Simulation summary

When Pd4ZnAl3 [P4/mmm] is calculated with r2SCAN, the ΔH<sub>f</sub> is -0.82 eV atom⁻¹.

We ran r2SCAN+D4 on NNbO<sub>7</sub>W [Imm2] and found that its ΔH<sub>f</sub> is -1.86 eV atom⁻¹.